Relaxed structures from a DFT study of In on Hf's site near the interface of amorphous HfO2 on amorphous InGaZn4O7

They can include metastable forms and reference structures, such as a clean host or a free molecule. Learned potentials proposed many of the starting structures, and made any amorphous part.

A periodic cell (Ga22Hf79In23O314Zn88, charge +1), relaxed in HSE06:
526
Lattice="11 11 0 -11 11 0 0 0 26.5684" pbc="T T T"
O -6.601 8.626 0.081
O 4.781 8.625 0.286
O -0.03 7.153 0.581
O 2.939 17.493 0.618
O -0.065 18.169 0.567
O 2.918 6.535 0.734
In 1.399 2.532 0.844
O 6.136 8.622 0.822
O -4.208 8.985 0.875
O -1.263 9.521 0.889
In 1.47 13.554 0.862
O 9.512 9.528 0.954
Zn 0.197 10.794 1.044
Zn 0.008 21.816 0.999
Zn -3.663 7.12 1.098
Zn -3.693 17.903 1.109
O -4.848 5.579 1.317
Zn -8.178 8.409 1.32
O -9.197 10.009 1.259
O -4.908 16.43 1.348
Zn -5.098 12.757 1.386
O 1.28 4.486 1.47
O 1.935 9.973 1.466
O -5.881 10.964 1.476
O 5.332 11.005 1.47
Zn 5.812 12.91 1.48
O 1.276 15.516 1.457
Zn 2.724 8.284 1.552
In -3.003 10.515 1.558
In 7.8 10.585 1.611
Zn 4.38 17.03 1.932
O -0.221 1.585 2.023
Zn 4.365 5.977 2.005
Zn 3.411 11.106 2.03
O -0.11 12.594 2.025
Zn -7.738 11.073 2.084
Zn -0.849 7.927 2.199
Zn -0.904 18.938 2.191
O -3.162 12.428 2.281
O 7.717 12.505 2.339
Zn -5.472 9.188 2.431
O -8.45 12.852 2.464
O 2.671 12.872 2.453
O -5.622 14.11 2.632
O 5.352 14.335 2.648
O -2.127 4.149 2.71
Zn -4.1 4.443 2.726
O -2.136 15.113 2.692
Zn -4.129 15.267 2.733
O -2.653 18.242 2.745
Ga -1.751 2.384 2.794
O -2.588 7.254 2.793
O -6.795 7.863 2.781
Zn 5.356 9.165 2.799
Ga -1.686 13.36 2.764
O 4.141 7.742 2.928
Zn 1.447 5.158 3.218
Zn 1.432 16.211 3.209
O 7.028 9.925 3.51
O -3.982 9.966 3.555
O 3.408 16.497 3.619
Zn 0.928 1.845 3.709
O 3.433 5.358 3.657
O 0.107 6.513 3.683
Zn 1.007 12.831 3.708
In -7.311 14.159 3.738
O 0.052 17.51 3.665
In 3.691 14.273 3.767
O -0.747 9.181 3.927
O 4.064 10.507 3.922
O -0.754 20.162 3.925
O -7.081 10.592 3.958
In -1.968 5.724 4.15
In -2.02 16.702 4.12
O 1.676 3.512 4.44
Zn -2.832 8.677 4.419
Zn -5.278 11.222 4.38
Zn 5.803 11.328 4.387
O 1.695 14.548 4.414
O -1.086 1.877 4.517
Zn 8.237 8.708 4.476
O -1.035 12.871 4.5
Ga 3.678 18.167 4.477
O 2.171 8.358 4.612
O -3.954 15.857 4.629
O 2.176 19.352 4.611
O -3.922 4.9 4.654
Ga 3.555 6.975 4.682
Zn -0.895 10.947 4.716
Zn 10.148 10.941 4.743
Ga 0.384 7.964 4.794
Ga 0.387 18.932 4.786
O 4.98 13.091 5.043
Ga 2.775 10.036 5.124
O -9.759 11.311 5.107
O 1.34 11.325 5.073
O -6.045 13.06 5.073
Ga -8.284 10.054 5.173
Zn -4.691 14.35 5.51
Zn 6.335 14.389 5.513
O -2.737 7.211 5.68
O -5.96 7.424 5.662
O 5.033 7.397 5.697
O -2.76 18.185 5.655
Zn 1.024 4.678 5.913
O -0.973 4.972 5.877
Zn 0.975 15.661 5.93
O -1.019 15.943 5.853
Zn -1.456 3.075 6.112
Zn -4.501 6.166 6.105
O -2.108 10.428 6.123
O 8.862 10.388 6.085
Zn -1.468 14.045 6.098
Zn -4.513 17.136 6.086
O 2.384 6.088 6.263
O 6.022 10.866 6.335
O -4.996 10.852 6.365
O 2.236 17.022 6.429
O 0.07 7.922 6.594
Ga 1.193 12.342 6.643
O 0.017 18.926 6.572
Ga 1.159 1.359 6.663
O -3.259 13.419 6.741
O 7.75 13.425 6.734
Zn -5.66 8.997 6.771
Zn 5.35 8.991 6.764
O 3.343 9.583 6.85
Zn -6.358 12.272 6.796
Zn 4.671 12.303 6.787
O 0.437 3.003 6.936
O -7.66 9.599 6.868
Ga -3.337 11.51 6.947
Ga 7.683 11.516 6.943
O 0.43 13.968 6.925
O -5.659 15.518 6.907
O 5.332 15.53 6.907
In -1.561 6.575 7.34
In -1.573 17.554 7.319
Zn -0.831 9.568 7.369
O -8.186 12.163 7.432
O 2.851 12.167 7.424
Zn -0.839 20.563 7.375
Zn 3.693 5.287 7.524
Zn 3.66 16.278 7.511
Zn 1.943 7.623 7.592
O 0.063 0.307 7.708
O 0.143 11.271 7.708
Zn 1.861 18.537 7.658
O -3.387 5.537 7.997
O -3.387 16.529 7.996
O -4.674 8.34 8.365
O 6.327 8.35 8.362
In -4.432 14.658 8.431
In 6.56 14.676 8.443
Ga -8.343 10.448 8.469
Ga 2.671 10.469 8.461
O -5.769 13.019 8.51
O 5.247 13.025 8.507
Zn 0.624 3.89 8.736
O -0.323 5.585 8.737
O 7.694 11.257 8.745
Zn 0.64 14.89 8.721
O -0.325 16.582 8.726
O -1.613 8.393 8.754
O 1.484 9.085 8.835
O -3.314 11.258 8.754
O -1.627 19.386 8.754
O 1.432 20.08 8.808
O 2.593 4.152 8.911
O 3.473 6.891 8.857
O 2.6 15.134 8.944
O 3.478 17.89 8.898
Zn 3.318 13.348 9.227
Zn -7.698 13.35 9.213
Ga 0.237 0.914 9.448
Ga 0.253 11.92 9.439
Zn -6.376 8.348 9.487
Zn 4.624 8.351 9.477
In -4.264 6.465 9.631
O -6.819 10.245 9.606
O 4.194 10.252 9.595
Zn -5.269 11.536 9.63
Zn 5.739 11.543 9.633
In -4.264 17.457 9.625
O -0.313 2.585 9.825
In -3.302 9.345 9.809
In 7.694 9.342 9.807
O -8.969 11.747 9.836
O 2.049 11.764 9.838
O -0.308 13.586 9.811
O -5.658 15.901 10.033
O 5.359 15.896 10.046
In -0.054 8.947 10.288
In -0.076 19.94 10.297
O -0.878 10.871 10.378
O 10.106 10.868 10.388
Zn -2.749 12.355 10.438
Zn 8.263 12.356 10.432
O -3.64 14.126 10.404
O 7.37 14.124 10.405
In 3.298 5.511 10.466
Ga -0.723 5.932 10.472
In 3.312 16.5 10.479
Ga -0.727 16.922 10.462
O -2.569 6.121 10.885
O -4.935 7.996 10.871
O 6.059 7.988 10.861
O -2.573 17.114 10.883
O -6.936 13.085 11.037
O 4.087 13.079 11.049
O 0.524 7.135 11.063
O -4.097 10.984 11.096
O 6.913 10.984 11.093
O 0.52 18.128 11.058
Zn -5.439 14.348 11.362
Zn 5.578 14.344 11.38
O -2.064 8.869 11.487
In -7.676 10.977 11.539
In 3.329 10.979 11.537
O -2.072 19.862 11.49
Zn -2.571 4.269 11.638
Zn -2.574 15.264 11.64
O -0.571 4.56 11.713
O -0.575 15.555 11.709
Zn -0.233 2.628 11.783
Zn -0.227 13.625 11.77
O -9.407 9.801 11.93
O 1.593 9.812 11.933
O 2.304 4.602 12.088
O 3.706 6.928 12.052
O 2.306 15.6 12.098
O 3.714 17.916 12.078
Zn 2.05 7.963 12.175
Zn -1.571 10.619 12.24
Zn 9.409 10.616 12.245
Zn 2.053 18.952 12.166
O -1.915 12.599 12.292
O 9.082 12.6 12.296
Zn -8.247 13.669 12.41
Zn 2.757 13.667 12.411
Zn -2.693 7.394 12.554
Ga -5.835 7.953 12.589
Ga 5.162 7.951 12.581
O -6.287 9.741 12.59
O 4.715 9.741 12.581
Zn -2.7 18.384 12.554
Zn -4.626 10.784 12.948
Zn 6.369 10.789 12.945
O 1.026 1.833 12.978
O 1.025 12.837 12.976
Zn 0.549 5.455 13.087
Zn 0.556 16.445 13.078
O -5.854 15.01 13.167
O 5.15 15.016 13.178
O -4.451 7.035 13.428
O 6.539 7.027 13.424
O -7.268 11.944 13.455
O 3.728 11.94 13.46
O -2.815 4.103 13.561
Zn 3.484 5.1 13.628
O -2.818 15.098 13.564
Zn 3.484 16.104 13.643
Zn -9.958 10.86 13.697
Zn 1.047 10.866 13.699
O 1.392 7.124 13.782
O -4.451 12.616 13.786
O 6.543 12.621 13.784
O 1.394 18.119 13.777
O -1.44 6.661 13.885
O -0.797 9.977 13.884
Ga -2.723 13.269 13.867
Ga 8.271 13.275 13.864
O -1.446 17.657 13.883
O -0.798 20.972 13.878
Zn -4.503 5.092 13.98
Zn -4.511 16.082 13.983
Zn -0.253 8.127 14.346
O -3.825 9.596 14.293
O 7.169 9.595 14.285
Zn -0.252 19.12 14.334
O 2.96 3.196 14.415
O 2.959 14.198 14.411
O -0.068 4.267 14.645
Zn -6.924 10.266 14.612
Zn 4.071 10.264 14.611
O -0.068 15.265 14.638
O -6.477 8.207 14.726
O 4.514 8.206 14.718
Hf -6.184 13.233 14.68
Hf 4.811 13.237 14.686
O -8.812 9.729 14.894
O 2.183 9.722 14.894
Hf 1.135 2.687 14.985
Hf 1.138 13.69 14.989
O -1.69 12.531 15.193
O 9.307 12.532 15.184
Hf -1.719 16.255 15.349
Hf -1.714 5.267 15.358
O 3.112 5.756 15.432
Hf 2.577 7.712 15.427
Hf -2.251 10.331 15.386
Hf 8.743 10.326 15.378
Hf 2.582 18.716 15.419
Hf 6.505 7.846 15.53
Hf -4.481 7.853 15.532
O 3.106 16.759 15.455
O -3.725 5.9 15.617
O -10.023 11.857 15.605
O 0.982 11.857 15.601
O -3.73 16.896 15.616
O -6.224 11.694 16.024
O 4.773 11.692 16.022
O -5.876 14.773 16.034
O 5.108 14.771 16.048
O -2.517 8.349 16.116
O -2.528 19.347 16.109
O -2.796 3.771 16.24
O 0.647 7.946 16.167
O -2.8 14.765 16.247
O 0.652 18.947 16.156
O -0.745 10 16.634
O -3.462 11.47 16.552
O 7.541 11.465 16.551
O -0.747 20.995 16.62
O 1.828 3.304 16.809
O 1.834 14.309 16.811
Hf -9.689 10.273 16.866
Hf 1.314 10.276 16.87
O -5.602 6.575 17.019
O 5.391 6.574 17.017
O -5.119 9.109 17.014
O 5.869 9.104 17.007
Hf 3.391 4.613 17.103
O -1.173 6.031 17.142
Hf 3.392 15.623 17.13
O -1.174 17.025 17.127
O -8.092 8.762 17.189
O 2.901 8.773 17.189
Hf -2.268 13.069 17.239
Hf 8.74 13.071 17.221
Hf -4.397 4.722 17.377
Hf -4.399 15.719 17.377
Hf -0.895 8.042 17.478
Hf -0.901 19.034 17.454
Hf -5.147 11.077 17.674
Hf 5.851 11.066 17.665
O -0.749 3.506 18.068
O -9.056 11.686 18.091
O 1.952 11.695 18.081
O -0.737 14.507 18.059
Hf -6.514 7.933 18.183
Hf 4.465 7.925 18.19
O -0.843 1.028 18.292
O 2.965 6.207 18.272
O -0.839 12.037 18.306
O -3.748 13.877 18.345
O 7.253 13.86 18.328
O 2.988 17.22 18.324
Hf 0.913 2.297 18.513
Hf 0.919 13.296 18.516
O -6.113 15.259 18.491
O 4.897 15.263 18.506
O 0.335 20.383 18.641
O 0.332 9.399 18.665
O -3.314 5.817 18.754
O -3.298 16.831 18.758
O -2.25 8.674 18.92
O -2.238 19.656 18.911
O -6.27 9.884 18.971
O 4.737 9.878 18.97
O -3.485 11.303 19.009
O 7.496 11.277 19.009
O 2.327 3.788 19.208
Hf -1.444 5.093 19.19
O -5.907 12.485 19.214
O 5.103 12.484 19.219
O 2.336 14.79 19.205
Hf -1.417 16.085 19.185
O 0.315 6.871 19.347
O 0.306 17.841 19.333
Hf -1.621 10.604 19.581
Hf 9.362 10.603 19.567
O -5.358 7.433 19.835
O 5.651 7.4 19.8
Hf 1.873 5.68 20.047
Hf -6.81 14.223 20.086
Hf 4.195 14.22 20.092
Hf 1.863 16.671 20.069
Hf -3.327 18.616 20.234
Hf -3.325 7.681 20.291
Hf -3.782 12.985 20.327
Hf 7.21 12.985 20.298
O -2.357 3.64 20.384
Hf 1.091 8.758 20.382
O -2.33 14.621 20.381
Hf 1.063 19.753 20.365
O 0.638 1.996 20.521
O 2.805 7.575 20.522
O 0.651 12.98 20.525
O -8.597 10.276 20.63
O 2.419 10.302 20.593
Hf -6.642 10.966 20.565
Hf 4.375 10.96 20.566
O 2.754 18.56 20.63
O -0.048 4.67 20.723
O -0.034 15.653 20.723
O 8.986 12.131 20.828
O -1.989 6.409 20.927
O -2.004 12.114 20.861
O -1.997 17.366 20.93
O -0.121 21.335 21.048
O -0.098 10.334 21.068
O -5.103 14.405 21.114
O 5.901 14.398 21.125
O 3.586 5.011 21.154
O -7.669 12.654 21.188
O 3.352 12.658 21.191
O 3.564 15.976 21.194
O -2.613 9.508 21.298
O 8.373 9.496 21.274
O -4.83 11.505 21.42
O 6.185 11.512 21.433
Hf -0.981 2.741 21.561
Hf 4.704 7.366 21.636
Hf -0.967 13.723 21.564
Hf -6.293 7.395 21.668
Hf -9.426 11.712 21.846
O -6.272 9.442 21.903
O 4.776 9.417 21.869
Hf 1.608 11.71 21.856
O 6.752 7.922 22.114
O -0.01 7.998 22.11
O -0.041 18.97 22.061
O -4.267 7.986 22.152
O 1.408 5.977 22.292
O 1.394 16.934 22.315
Hf -0.734 5.897 22.435
Hf -0.773 16.882 22.457
O -5.241 5.895 22.637
O 5.745 5.872 22.637
Hf 6.72 9.967 22.589
Hf -4.378 10.039 22.709
O -3.153 13.525 22.666
O 7.88 13.542 22.681
O -0.159 1.191 22.935
Hf -1.081 9.857 22.857
Hf -1.037 20.856 22.881
O 1.797 3.306 22.996
O 1.676 9.725 23.034
O -0.13 12.137 22.968
O 1.733 14.24 22.973
Hf -4.461 15.066 22.977
Hf 6.549 15.084 22.968
Hf 3.005 4.758 23.128
O -9.531 9.746 23.077
Hf 2.929 15.686 23.128
O -0.668 3.956 23.187
O -0.701 14.933 23.191
O 3.539 7.189 23.267
O 3.565 18.299 23.35
O -2.709 5.488 23.432
Hf 1.569 7.708 23.531
O 8.316 10.892 23.51
O -2.707 16.509 23.472
Hf 1.537 18.703 23.465
O -2.691 10.873 23.573
O -6.367 14.504 23.642
O 4.615 14.535 23.649
O -2.142 8.277 23.81
O -8.681 11.987 23.806
O 2.419 12 23.8
O -2.134 19.277 23.784
Hf -3.865 7.083 24.091
Hf -3.889 18.086 24.086
O -5.257 11.587 24.217
O 5.727 11.747 24.3
O 6.14 8.992 24.437
Hf 0.569 2.513 24.47
O -0.007 6.735 24.538
O -4.92 8.892 24.484
Hf 0.525 13.478 24.503
O -0.04 17.749 24.499
Hf -3.244 12.504 24.637
Hf 7.813 12.528 24.576
O -0.139 9.624 24.758
Hf -6.974 12.9 24.834
O 2.436 16.707 24.835
Zn -1.849 4.17 24.882
O 2.427 5.674 24.859
Hf 4.038 12.975 24.869
Zn -1.869 15.132 24.886
O -0.284 20.748 24.858
Hf 1.877 10.447 25.001
O -3.811 14.559 24.961
O 7.174 14.575 24.958
O -1.446 2.143 25.099
Hf -9.193 10.449 25.085
O -1.454 13.096 25.11
O -5.391 6.137 25.242
O 5.712 6.09 25.258
O 2.361 8.484 25.31
O 2.136 19.416 25.275
Hf -7.085 7.166 25.439
In 3.966 7.089 25.473
O 2.4 2.896 25.621
O 2.367 13.958 25.603
O -0.006 4.123 25.748
Hf -1.146 8.1 25.666
O -7.331 11.035 25.727
O -0.034 15.138 25.733
Hf -1.169 19.128 25.656
O 3.689 11.08 25.818
O -2.794 6.977 25.914
Hf 5.599 10.35 25.881
Hf -5.436 10.201 26.02
O -2.861 18.119 25.957
O 0.77 0.933 26.062
O 0.845 11.898 26.06
Zn -5.124 15.362 26.235
Zn 5.93 15.438 26.248
O 7.378 11.265 26.252
O -3.728 11.41 26.317
Hf 1.091 5.666 26.404
O -5.901 13.575 26.356
O 5.066 13.677 26.426
Hf 1.067 16.683 26.381
